We ran r2SCAN+rVV10 on Ir(111) on Ta3N5(011) (pseudobrookite structure) (remark: this method failed its lab check) and found that its work of separation is 1.91 J/m², its work of adhesion (at most twice the metal's surface energy) is 1.91 J/m² and its contact angle is 110 degrees.

We ran r2SCAN+rVV10 with HSE06 band edges on R-3c LaAlO3(10-14) grown on P21/m HfS3(001) and found that its valence offset (film less substrate) is -1.06 eV and its conduction offset (film less substrate) is 2.24 eV.

When C2/m BiSe2(10-1) covered by P63mc BeO(10-10) is calculated with r2SCAN+rVV10, the work of separation is 0.49 J/m², the shortest distance across is 2.41 Å and the interface dipole is -0.02 eV.

When P31c Si3N4(10-10) on Pm-3m FeCo(110) is calculated with r2SCAN+rVV10 (remark: this method missed its lab check), the electronic permittivity of the film along the normal is 4.07.

When P-4m2 AlInAs2(100) [zincblende (110)] grown on P-4m2 AlGaAs2(100) [zincblende (110)] is calculated with HSE06 hybrid DFT (remark: not checked against measurements), the valence offset (film less substrate) is 0.16 eV and the conduction offset (film less substrate) is -0.19 eV.

We ran r2SCAN with HSE06 band edges on Pd on AlP(110) (remark: this method failed a lab check: a barrier's change between two contacts on one III–V crystal; this method failed a lab check: a barrier's change between two nitrides or other such compounds on Si or Ge) and found that its electron barrier is 0.88 eV and its hole barrier is 1.38 eV.

When B_Si at the NiSi(101)/Si(111) interface (at a coverage of 1.95 × 10¹⁴ atoms cm⁻²) is calculated with r2SCAN meta-GGA (remark: the Fermi level reaches a band edge; an idealized interface; this method failed its lab check), the shift of the electron barrier (doped less clean) is 0.38 eV.

We ran r2SCAN meta-GGA on an Er3Si5 contact to Si(111), with Li segregated at the interface and found that its interface energy is 0.40 J/m².

When F-43m InP(110) grown on P-4m2 AlGaAs2(100) [zincblende (110)] is calculated with HSE06 hybrid DFT (remark: not checked against measurements), the valence offset (film less substrate) is -0.14 eV and the conduction offset (film less substrate) is -0.51 eV.

We ran r2SCAN+rVV10 on Pnnm RuAs2(010) covered by P-3m1 Ti2O(01-11) (remark: this method failed a lab check: work of separation) and found that its work of separation is 2.55 J/m².

We ran r2SCAN+rVV10 on Fm-3m Pt(110) on Pmc21 ScAlN2(110) [wurtzite (10-10)] and found that its shortest distance across is 2.08 Å and its interface dipole is 1.82 eV.

When P63/mmc WSe2(0001) on P-3m1 HfS2(0001) is calculated with r2SCAN+rVV10 with HSE06 band edges, the valence offset (film less substrate) is 1.72 eV and the conduction offset (film less substrate) is 1.29 eV.

When I4mm Pb2ZrTiO6(110) [perovskite (100)] covered by Fd-3m Ge(100) is calculated with r2SCAN+rVV10, the work of separation is 0.90 J/m², the shortest distance across is 1.92 Å and the interface dipole is 1.70 eV.

We ran HSE06 + SOC on the InGaN (In fraction 0.25)–In0.1875Al0.3125Ga0.5N heterointerface, (0001) orientation, at the in-plane lattice constant of In0.25Ga0.75N (remark: this method failed a lab check: barrier for holes) and found that its hole barrier from the first layer into the second is 0.228 eV.

When Al2O3/Ga2AsP is calculated with dielectric-dependent PBE0 (remark: a learned potential made the glass; this method failed its lab check), the computed insulator gap is 7.250 eV.

When the PbPd/ZrO2 interface is calculated with r2SCAN meta-GGA (remark: a learned potential made the glass; this method failed a lab check: effective work function on HfO₂), the effective work function is 4.198 eV.